DFT results

formula & system & method & remark & log10 of the equilibrium fractional coverage by the intact molecule, ignoring reactions (250 °C) \\
\hline
a-SiO$_2$ (4.1 OH/nm²) & tetrakis(ethylmethylamido)hafnium adsorbed on a full inhibitor layer of butylphosphonic acid (bound by BuPO3H2 + OH* → PC4H10O3* + H2O; 3.4 per nm²), 1.45 nm² cell, gas at 10 Pa & transition-state theory on r2SCAN+rVV10 & not checked against measurements; one patch of a glass that a learned potential made; the slab has a lower form; with estimated vibrations & -8.2 \\
clean Ru(0001) & (cyclopentadienyl)trimethoxohafnium adsorbed on a full inhibitor layer of acetic acid (bound by AcOH → C2H3O2* + ½ H2; 7.6 per nm²), less one molecule per cell,, 1.57 nm² cell, gas at 10 Pa & transition-state theory on r2SCAN+rVV10 & not checked against measurements; with estimated vibrations & -6.9 \\
amorphous Si$_3$N$_4$ with 4.3×10¹⁴ cm⁻² NH$_2$ and 4.3×10¹⁴ cm⁻² NH & RuO4 adsorbed on a full inhibitor layer of benzenethiol (bound by PhSH + NH2* → C6H5S* + NH3; 3.4 per nm²), less one molecule per cell,, 1.16 nm² cell, gas at 10 Pa & transition-state theory on r2SCAN+rVV10 & not checked against measurements; one patch of a glass that a learned potential made; the slab has a lower form; with estimated vibrations & -6.7 \\
clean W(110) & bis(cyclopentadienyl)dihydridomolybdenum adsorbed on a full inhibitor layer of bis(dimethylamino)dimethylsilane (bound by SiMe2(NMe2)2 → SiC4H12N* + C2H6N*; 1.3 per nm²), less one molecule per cell,, 1.48 nm² cell, gas at 10 Pa & transition-state theory on r2SCAN+rVV10 & not checked against measurements; with estimated vibrations & 0.0 \\